## NiRbAsF6 [P3], on the lattice of RbNiSbF6
LDA results
largest spin moment on one atom: 1.644 μB

## ordered In0.5Ga0.5Te [P3m1], +1.2% biaxial strain in the (0001) plane
PET-OMat-S+D3(BJ) (machine-learned potential) results
lowest optical phonon at the zone centre (negative if imaginary): 19.97 cm⁻¹

## SbGaSO6 [P312]
r²SCAN results
volume: 10.9 Å³/atom

## ordered Sc0.75Al0.25N [I4/mmm], at 5 GPa
r²SCAN results
calculated band gap: 0.73 eV

## Ga6Ca4O13 [I-43m]
GGA-PBEsol results
remark: doubtful
hole mass (harmonic mean over directions): 6.429 m_e

## Ga4In3P6As [R3m], -1.5% biaxial strain in the (0001) plane
HSE results
volume: 22.5 Å³/atom

## Al4GaN2P3 [I-4m2], -3.6% biaxial strain in the (001) plane
PET-OMat-S (machine-learned potential) results
volume: 15.5 Å³/atom

## orthorhombic MgSiN2 [Pna21], +2.4% uniaxial strain along [100], other dimensions held
r²SCAN results
energy relative to the unstrained cell: 6.180 meV/atom
uniaxial stress, positive in tension: 7.693 GPa

## SnInCu10 [C2/m], -1.6% biaxial strain in the (010) plane
GGA-PBEsol results
lowest optical phonon at the zone centre (negative if imaginary): 43.67 cm⁻¹

## Pt2YCa [Fm-3m]
rMS-RPBEl results
volume: 21.2 Å³/atom

## HgHf5 [P4/mmm]
LDA results
volume: 20.5 Å³/atom

## Sc2Se3 [Immm], -0.5% uniaxial strain along [010]
HSE results
calculated smallest direct gap: 2.208 eV
experiment: unstrained Sc2Se3 (Fddd): band gap = 2.13 eV

## Al2TiInSb4 [I-4]
GGA-PBEsol results
net magnetic moment: 0.12 μB/atom

## ZnAlSn6Ca4 [P1]
PET-OMat-S (machine-learned potential) results
shear modulus (Hill average): 13.29 GPa
Young's modulus (Hill average): 35.96 GPa
highest zone-centre vibration of the computed cell: 224.1 cm⁻¹
energy of mixing from Ca2Sn3Al and Ca2Sn3Zn in the Cm structure: -0.440 meV/atom
Poisson's ratio (Hill average): 0.353
longitudinal speed of sound in a polycrystal: 3.436 km/s

## Cu4AgZr [F-43m]
HSE results
density of states within about 0.2 eV of the Fermi level: 0.416 states/eV per atom

## AlRuMo6C4 [P-6m2]
LAK results
density of states within about 0.4 eV of the Fermi level: 0.632 states/eV per atom